DFT results

Crystal  Case  Theory  Remark  log10 k_f(200 °C) in s⁻¹  log10 k_f(300 °C) in s⁻¹  log10 k_f(400 °C) in s⁻¹  log10(s_r) at 300 °C, with s_r the reactive sticking coefficient without blocking by the layer
the reaction Mo((CH3)3CN)2(N(CH3)2)2* → Mo((CH3)3CN)2(CH3NCH2)(N(CH3)2)* + H* on Mo(110) precovered with 4.6 NH per nm²  1.75 nm² cell  harmonic transition-state theory on optB88-vdW//rev-vdW-DF2  the same calculation in rev-vdW-DF2 missed its lab check on clean surfaces' barriers; may be too fast, as any rise to the separated fragments isn't counted  9.4  10.1  10.6  0.0